Computed values

We ran r2SCAN+rVV10 on the etch step HBr(g) → Br (on 1 Hf) + H (on 1 O), with the surface's H-O formed, and O-H parted (HBr splitting its H-Br bond, starting over Hf and O) on hydroxylated m-HfO₂(-111) with 2.3 terminal OH and 2.3 μ-OH per nm² (periodic surface cell, 1.31 nm² in area) (remark: not checked against measurements; no saddle was found; the barrier from the intact adsorbed state is unknown) and found that its energy barrier from the start of the reaction path is 0.00 eV.

When the reaction GaCl3(g) + H* → GaCl2* + HCl(g) (exchange with a surface group; the two bonds swap partners) at a surface Ge atom on hydrogen-terminated Ge(111) surface (slab model with a 1.25 nm² lateral cell) is calculated with ωB97M-V//r2SCAN+rVV10 with a CCSD(T) cluster correction (remark: not checked against measurements), the transition-state energy relative to the adsorbed state is 1.37 eV, the relative energy of the transition state (zero = separated reactants) is 0.75 eV and the backward barrier from the adsorbed products is 1.03 eV.

We ran RPBE//r2SCAN+rVV10 on the etch step (*O)SiF3 + HF(g) + H2O(g) → *OH + H2O(g) + SiF4(g) (HF breaking the last Si-O back bond, with H2O as the proton's relay; once the site has reacted with 2 HF) on amorphous SiO₂ terminated with free OH groups at 1.4 per nm² (at the silicon atom originally bound to fluorine at 1.56, 1.57 and 1.58 Å and to oxygen at 1.59 Å, with the 1.59 Å bond being cleaved, 1.45 nm² slab model) (remark: r2SCAN+rVV10 missed its lab check on barriers; a higher saddle may lie on the way; one patch of a glass that a learned potential made; one site of one small amorphous model; the barrier may be largely the molecule's release from another site; the saddle covers only a later part of the step; the surface is metastable, as it has a lower form) and found that its intrinsic activation barrier (referenced to the adsorbed reactants) is 1.45 eV and its largest forward energy span between any two states of the reaction profile, including desorption is 1.45 eV.